Calculated properties

Q: What does GGA-PBE give for Heusler Ni₂MnGe?
A: The net magnetic moment is 0.99 μB per atom.

Q: What does GGA-PBEsol give for LaRuGe in P4/nmm, No. 129?
A: The theoretical band gap is 0.00 eV.

Q: What does r²SCAN+rVV10 give for the HfGeS (001) surface in P4/nmm, No. 129?
A: The work function is 4.58 eV.

Task: estimate the r²SCAN+rVV10 result for Li2CN2 in I4/mmm.
Answer: density 1.56 g/cm³, energy above competing phases -354 meV/atom and cohesive energy 4.89 eV/atom
In experiments on Li2CN2 (I4/mmm), the density is 1.51 g/cm³ (tetragonal).

Task: estimate the GGA-PBE result for KLiPt₃Ga₄ in P4/mmm, No. 123.
Answer: energy above competing phases 23 meV/atom and states at Fermi level 0.38 per eV per atom

Q: What does HSE06 give for PbSn(BO₃)₂ in R3̄, No. 148?
A: The theoretical least direct gap is 5.53 eV.

Q: What does r²SCAN with broken-symmetry determinants give for 3C-SiC:NV⁻ at an applied strain of (+2, +2, −2)%?
A: The zero-spin state above the triplet is 0.14 eV.

Task: estimate the r²SCANh result for Ba5Nb2O10 in C2.
Answer: formation energy -3.09 eV per atom

Q: What does r²SCAN give for ZrCuAl₃ in P4/mmm, No. 123?
A: The density is 4.80 g/cm³, the energy above competing phases is 59 meV/atom, the cohesive energy is 4.50 eV/atom and the states at Fermi level is 0.27 per eV per atom.

Task: estimate the r²SCAN result for the LiCaAu (110) surface in F4̄3m, No. 216.
Answer: work function 2.87 eV

Q: What does VASP (PBEsol) give for 400 °C-annealed CdTe with a ZnTe content of 50% and phosphorus doping of 10^18 cm⁻³ (growth conditions: 650 °C, anion share 0.8, 10^−1 bar hydrogen)?
A: The log10 of the holes per cm³ is 18.08, the acceptor level is 0.0472 eV and the supersaturation is -0.179 eV.

Q: What does PET-MAD, by classical dynamics give for Cu₇Sn₂S₈ in Amm2, No. 38 (element: Cu, temperature: 600, vacancies: 0)?
A: The log10 of Cu's tracer diffusion coefficient (or its upper limit) at 600 K in the perfect crystal, in dynamics under a universal potential is -5.78 cm²/s and the activation energy of Cu's diffusion in the perfect crystal, in dynamics under a universal potential is 0.22 eV.